Simulation summary

With DFT (PBEsol), we obtain for the band of the C-H stretch of CH2 bonded to C and N (the lower in wavenumber of 2 such; one mode per cell) at the reacting site before the step O-Hf(NEtMe)(OH)2* + H2O → O-Hf(OH)3* + HNEtMe (earlier: Hf(NEtMe)4 binds at O-H and loses NEtMe as HNEtMe, then H2O replaces the grafted group's NEtMe with OH, releasing HNEtMe (twice)) on α-cristobalite SiO2(101) with 4.9 single silanols per nm² (1.6 nm² cell) (remark: such values missed their lab check in r2SCAN+rVV10) a vibrational frequency in the harmonic approximation of 2871 cm^-1.

With rev-vdW-DF2, we obtain for SiHCl$_3$ adsorbed on Co/Si-terminated CoSi(100) precovered with 3.2 Me-amd per nm² (1.56 nm² cell, Me-amd: N,N'-dimethylacetamidinate) (remark: this method missed its lab check on clean surfaces; the layer has a lower arrangement that the search missed) an adsorption energy (negative values indicate binding) of -0.56 eV.

Calculations on Ni thermal ALD on the Ni(111) surface with alternating Ni(dmap)2 and CH$_3$CH(CH$_3$)OH pulses, Ni(dmap)2 first (doses: 10 Pa for 2 s then 100 Pa for 10 s, with 5 s purges, dmap: 1-dimethylamino-2-propoxide) with a mean-field microkinetic model on optB88-vdW//rev-vdW-DF2 (worse than guessing on published processes) (remark: this model missed its lab check; the model has no sink for the precursor's carbon, so any that stays limits growth; self-limited growth, with solid C favoured; not yet steady) yield a net growth per cycle (GPC) of Ni at 100 °C of 0.20 atoms/nm².

With ωB97M-V//ωB97X-D3(BJ), we obtain for the gas-phase oxidative addition Ir(hfac)(CO) + NH3 → IrH(hfac)(NH2)(CO) (hfac: hexafluoroacetylacetonate) (remark: this method missed its lab check on transition metals' reaction enthalpies; a species has a lower, rearranged form) a Gibbs free energy of the products relative to the reactants at 400 °C and 1 bar of -35.7 kJ mol⁻¹.

Calculations on Cr at the Rh position in RhSi (space group Pnma) (Δμ$_i$ ≤ 0 and vacancy E$_f$ ≥ 0 as the only bounds on the rich limits, no limits from other compounds) with optB86b-vdW on r²SCAN geometries (remark: not checked against measurements) yield a defect formation energy of dissolved Cr, Rh-rich chemical potentials, bulk Cr reference of 1.64 eV and a defect formation energy of dissolved Cr, Si-rich chemical potentials, bulk Cr reference of 0.07 eV.

Calculations on a C atom (in C9H24N3Ti; bonded to 2 H, N and C; one of 3 alike) of the adsorbed product of the step O-H* + Ti(NEtMe)4 → O-Ti(NEtMe)3* + HNEtMe on (001)-oriented anatase TiO$_2$ after surface hydroxylation (4.7 × 10¹⁴ terminal OH groups/cm²) (adsorbate coverage of 0.78 per nm²) with r²SCAN ΔSCF on r²SCAN+rVV10 geometries (remark: its lab check passed, but had no case like this; the real surface's full reconstruction is left out; the product may have lower forms) yield a binding energy E$_b$ of the carbon 1s level with respect to the vacuum level of the surface without adsorbates (calibrated to one measured line) of 290.63 eV.

With r²SCAN+rVV10 on rescaled rev-vdW-DF2 geometries, we obtain for Ge substituting for one Ti atom at a depth of 2.2 Å in Ti(0001) (remark: the same calculation in rev-vdW-DF2 missed its lab check on pure metals; magnetic, but relaxed without spin) a substitution energy E$_{sub}$ (Ge on the Ti site, elemental solid reference states) of -1.46 eV and a segregation energy ΔE$_{seg}$ referenced to a like site 4.5 Å beneath the surface (negative values favour this site) of 0.26 eV.

Calculations on vacancy-mediated Ca diffusion in Nb (space group Im$\bar{3}$m) (occupying the Nb lattice site, associated with a missing Nb atom) with optB86b-vdW on r²SCAN geometries (remark: not checked against measurements) yield a barrier to long-range 3D migration of 0.93 eV, a highest transition-state energy among the impurity hops, referenced to the ground-state impurity–vacancy complex of 0.04 eV and a vacancy–solute binding energy, positive for attraction of 0.97 eV.

With PBEsol on HSE06 geometries, we obtain for Cr at the Al position in wurtzite AlN (space group P6$_3$mc) (charge +2, spin 1/2, about Cs symmetry, nucleus: Al with 4 N at 1.87 to 1.97 Å, 3.12 Å from the atom with the most spin, mean of 2 alike) (remark: the isotropic part lacks core polarization) a ²⁷Al Fermi contact coupling A$_{iso}$ of 11.3 MHz and a b(²⁷Al) = (A$_∥$ − A$_{iso}$)/2 of 1.64 MHz.

With LAK on r²SCAN geometries, we obtain for a Zn atom (bonded to 4 O at 1.91 to 2.11 Å) in amorphous Ga-Zn-O with Ga:Zn = 1:1 (no defects, quench #5) (remark: such values missed their lab check; a learned potential made the glass) a QCC C_Q for Zn-67 of 33.7 MHz.

With HSE06 ΔSCF on r²SCAN geometries, we obtain for O on F's site next to interstitial F in CaF2 (space group Fm-3m) (charge 0, atom: F with 1 O at 1.48 Å and 3 Ca at 2.46 to 2.47 Å, part of the defect) (remark: such values missed their lab check, which had only other elements; the ground state's spin is unsure) a F 1s core-electron binding energy shift (ΔCEBE) relative to the pristine lattice of 2.59 eV.

Calculations on the reaction SiH2I2* → SiHI2* + H* on Si-terminated NbSi2(10-12) precovered with 7.8 CH3 per nm² (1.53 nm² cell) with RPBE//rev-vdW-DF2 (remark: not checked against measurements; the surface itself rearranges; an adsorbed state may be short-lived; it may split as it lands; the layer rearranges into a higher form than its reference, and a lower one may exist; an adsorbate has partly split; may include a further rebuilding of the surface) yield an energy of reaction with all species adsorbed separately of 0.67 eV.

With PBEsol ΔSCF on r²SCAN+rVV10 geometries, we obtain for a surface Cu atom (bonded to O, and to Cl of the adsorbate; 0.7 Å below the adsorbate-free surface's top heavy atom) beside reacted SiMe3Cl (split into C3H9Si (on Cu and O) and Cl (on Cu)) on bare Cu$_2$O(111) surface (adsorbate coverage of 0.81 per nm²) (remark: its lab check passed, but had no case like this; another termination may be more stable; the surface is metastable, as it has a lower form; includes a rearrangement of the slab; its calibration, in a metal, may not carry over; other products may be lower; less sure for a transition metal in a compound) a binding energy E$_b$ of the copper 2p3/2 level with respect to the vacuum level of the surface without adsorbates (calibrated to one measured line) of 937.66 eV.

With RPBE, we obtain for diffusion of the F interstitial or interstitialcy along the Σ7 (21-30) twin boundary in WC-type TaN (remark: not checked against measurements) an activation energy for migration along [0001] of 1.68 eV, an activation energy for migration along [4$\bar{5}$10] of 3.81 eV, a lowest-direction migration energy relative to bulk of -1.69 eV and a migration barrier in the easiest direction minus the bulk's, plus the segregation energy of -5.63 eV.

Calculations on a Si vacancy defect near the (001) Si/Si$_4$O$_5$N$_2$ interface (0.6 Å into Si from interface 2, site bonded to 2 O and 2 Si) with hybrid DFT (HSE06) (remark: one site in one model; one charge is only metastable; includes a wider rearrangement of the stack; the carrier is trapped on other atoms nearby; its rebonding leaves an atom further out short of a bond; this method missed its lab check) yield a configuration-coordinate difference ΔQ between the +2 and +1 charge states of 2.2 amu^½ Å.

With r²SCAN+rVV10, we obtain for a short-circuited Mo(110)/wurtzite Al$_{0.67}$Sc$_{0.33}$N(0001)/Mo(110) capacitor (8 cation planes thick, ordered alloy with zigzag chains of the rarer cation, bcc Mo strained to fit the film, abrupt single-domain model, with 1/3 H added for each outermost cation at its top interface, polarized toward the top interface) (remark: not checked against measurements) a change in electron barrier height at the top interface relative to the stoichiometric interface of -0.03 eV.

With ωB97M-V//ωB97X-D3(BJ), we obtain for the reactant complex of the gas-phase reaction HfCp2Cl2 + Si(NH2)4 → Hf(NH2)CpCl2 + Si(NH2)3(cyclo[CHCHCHCHCH]) (singlet; second reactant: a molecular model of an amino group; surface modeled: silicon nitride) (remark: not checked against measurements) a 298 K enthalpy referenced to the isolated reactants of -31.9 kJ mol⁻¹.

Calculations on the Be-Ge pair (Be$_\text{Si}$–Ge$_\text{Si}$) in 4H-SiC (4H polytype, charge -1, spin 1/2, on the hexagonal site of Si and the hexagonal site of Si, about C1 symmetry, nucleus: Si with 4 C at 1.85 to 1.90 Å, 1.85 Å from the atom with the most spin, mean of 2 alike) with hybrid DFT (HSE06) (remark: the isotropic part lacks core polarization) yield a smallest-magnitude principal value of the ²⁹Si hyperfine tensor of 24.3 MHz, an intermediate-magnitude principal value of the ²⁹Si hyperfine tensor of 24.6 MHz and a largest-magnitude principal component of A(²⁹Si) of 26.2 MHz.

With ωB97M-V/SMD//B3LYP-D4 with no outer waters, we obtain for the monocation [Cd(C$_2$H$_8$N$_2$)(OH)(H$_2$O)$_2$]⁺ in water solution (distorted trigonal bipyramidal, singlet, ligand bound by 2 amine N; ligand, in any protonation state: ethylenediamine) a q$_{IAO}$(Cd) of 1.52 e, an intrinsic atomic orbital charge on the ethylenediamine ligand of 0.22 e, an intrinsic atomic orbital (IAO) charge of the hydroxo ligand of -0.82 e, a ⟨q$_{IAO}$⟩ of the H₂O ligands of 0.04 e and an intrinsic atomic orbital (IAO) charge of the most positive hydrogen of 0.428 e.

With optB88-vdW//rev-vdW-DF2, we obtain for CH$_3$C(O)CHC(CH$_2$)O/Ir(100) (remark: the same calculation in rev-vdW-DF2 missed its lab check) an E$_{form}$ (ref. CH$_4$(g), H$_2$O(g), H$_2$(g)) of 3.64 eV.

With HSE06 (relaxed in HSE06), we obtain for substitutional F on the O site in amorphous Ga-Zn-O (Ga:Zn = 1:2) (oxygen position formerly bound to gallium (1.85 Å) and zinc (2.01, 2.01, 2.10 Å), electron chemical potential at the CBM, atomic references ½F$_2$ and ½O$_2$) (remark: a learned potential made the glass; not checked against measurements; one site in one model; may include the glass's own relaxation) an E^f (q = +1) of -0.03 eV and an E^f (q = -1) of -0.11 eV.

Calculations on substitutional Sb in Au (space group Fm$\bar{3}$m) with RPBE on r²SCAN geometries (remark: not checked against measurements) yield a heat of solution of Sb from bulk antimony of 0.43 eV.

Calculations on an O atom (bonded to C, and to Zr of the surface; one of 2 alike) of intact adsorbed CO2 on pristine monoclinic ZrO$_2$($\bar{1}$11) (adsorbate coverage of 0.75 per nm²) with r²SCAN+rVV10 yield an O–C bond length of 1.27 Å, an oxygen–zirconium bond distance to the surface of 2.28 Å and a z − z(top heavy atom of the adsorbate-free surface) of 1.1 Å.

With r²SCAN+rVV10//rev-vdW-DF2, we obtain for Si$_3$H$_8$* → SiH$_3$SiH$_2$* + SiH$_3$* on acac-precovered (1.9 nm⁻²) Ni/Si-terminated NiSi(111) (1.54 nm² cell, acac: acetylacetonate) (remark: the same calculation in rev-vdW-DF2 missed its lab check on clean surfaces' barriers; the surface itself rearranges; only an estimate, as no saddle converged) an E$_a$,rev (from separately adsorbed products) of 1.84 eV and an E$_{TS}$ − E(gas-phase reactant) of -0.08 eV.